According to HSE06-D3(BJ)//r²SCAN+rVV10, the reaction O-[C4H12NSi]* + Ru(EtCp)2 → O-Ru(EtCp)* + [C4H12NSi]EtCp (Ru(EtCp)2 = bis(ethylcyclopentadienyl)ruthenium) at a full inhibitor layer of bis(dimethylamino)dimethylsilane (bound by SiMe2(NMe2)2 + H* → SiC4H12N* + C2H7N; 2.1 per nm²), less one molecule per cell, on a-SiO2 (4.1 OH/nm²) (A = 1.45 nm² per cell) (remark: not checked against measurements; one patch of a glass that a learned potential made; the reference layer relaxed to a lower form; the slab has a lower form) has a ΔE, separated reactants → adsorbed products of 2.60 eV and a net reaction energy with reactants and products at infinite separation of 3.59 eV.
According to r²SCAN, C on N's site next to C on N's site in beta-Si3N4 in P63/m (charge 0, on the N site with 3 Si at 1.73 Å) has a mean QTAIM charge q(Si) of 6 atoms 2.3 Å from the centre of the defect of 3.00 e, a mean QTAIM charge q(N) of 3 atoms 2.6 Å from the centre of the defect of -2.31 e and a mean QTAIM charge q(N) of 5 atoms 3.2 Å from the centre of the defect of -2.32 e.